crystal, space group, system, method, remark, result
GaB2As3, P3m1, -, MS2, -, calculated smallest direct gap 0.949 eV
ZnPb2O3, -, sheet, DFT (LDA), -, calculated band gap 2.09 eV
Sc6Ni7Al16, Fm-3m, -, DFT-PBE, -, net moment 0.00 μB/atom
ordered AlAs0.75P0.25, P-43m, -, DFT (LDA), without LO-TO splitting, top optical phonon 402 cm-1
Zr4Nb2CN5, P-3m1, -, DFT-PBEsol, -, density of states within about 0.4 eV of the Fermi level 0.276 states/eV per atom
Sr2HfTiO6, P4/m, -, SevenNet-0 (machine-learned potential), -, bulk modulus 162 GPa
AgSb2Au, Cmmm, at 4.5 GPa, DFT-PBEsol, -, density of states within about 0.2 eV of the Fermi level 0.383 states/eV per atom; mean Fermi velocity 12.29 10⁵ m/s
VHfTaC3, P-3m1, P-3m1 order with 17% unlike pairs, DFT-PBEsol, doubtful: it includes the strain energy of another functional's geometry, energy of formation -0.69 eV/atom